Within DFT (r2SCAN), C at an interstitial site (Cᵢ) in B₆Ni₂₀Sn₃ (space group Fm3̄m) (remark: in a cell of 29 atoms) is found to have a single-atom carbon binding energy in the host of -2.71 eV and a relaxation volume of one C interstitial of 10.3 Å^3. Within DFT (r2SCAN), BaSi2O5 (space group C2/c) is found to have an incompressibility of 56 GPa. Within hybrid DFT (HSE06), Hf₃NSi (space group Cmcm) is found to have a theoretical E_gap of 0.0 eV. Within DFT (r2SCAN), N₃ScZn₃ (space group P6₃/mmc) is found to have a ΔHf of -0.7 eV per atom. The (100) surface of K2SrSnO4 (space group I-4) was studied in RPBE (remark: relaxed again to a volume 8% larger than its try's), where its ΔE_H (RPBE) equals -0.29 eV. Cs₁₁Ge₁₆Mg₂Na (space group P2₁) was studied in derived from HSE06, and from the study of doping limits (r²SCAN, against HSE06's band edges), where its width of the Fermi-level window between the doping limits equals 0.19 eV. BiGeTi (space group P4/nmm) was studied in DFT (r2SCAN), where its incompressibility equals 95 GPa. Within DFT (r2SCAN), ZrNb4Si2Sb (space group I4/mcm) is found to have a magnetic moment of 0.0 Bohr magnetons per atom. Within rev-vdW-DF2, TFE (C₂F₄) (space group P2₁/c) is found to have a ΔHf of -1.2 eV per atom. Within the study of a defect (r²SCAN+rVV10, against HSE06's band edges), H at an interstitial site (Hᵢ) in As₄Be₂SiSn (space group C2) is found to have a defect formation energy at mid-gap under the most favorable growth conditions of 1.98 eV. Within DFT (r2SCAN), LiScTe₂ (space group P3m1) is found to have an incompressibility of 34 GPa. Within r²SCANh, AuBiO₂ (space group Immm) is found to have a magnetic moment of 0.0 Bohr magnetons per atom. Within DFT (r2SCAN), Li12O4ICl3 (space group Im-3m) is found to have a magnetic moment of 0.0 Bohr magnetons per atom. Within DFT (r2SCAN), 3R-copper scandium oxide is found to have a D_calc of 4.59 g/cm3 and a cohesive energy of 5.99 eV per atom. pyrite iridium ditelluride was studied in DFT (r2SCAN), where its ΔHf equals -0.3 eV per atom. Within DFT (r2SCAN), Ga₂Hg₂S₅ (space group C2) is found to have a ΔHf of -0.6 eV per atom.